Calculations on 1T-titanium diselenide (P3̄m1) with HSEsol yield an E_form of -1.3 eV/atom.

With SCAN, we obtain for Cs2KMnF6 (Fm-3m) an E_form of -3.1 eV/atom.

Calculations on WB4 (P63/mmc) with r²SCANh yield an E_form of -0.2 eV/atom.

With RPA, we obtain for tungsten tetrachloride (C2/m) (at the r2SCAN+rVV10 geometry) an E_form of -0.9 eV/atom. Measurements on it find a formation enthalpy of -443.1 kJ/mol (298 K).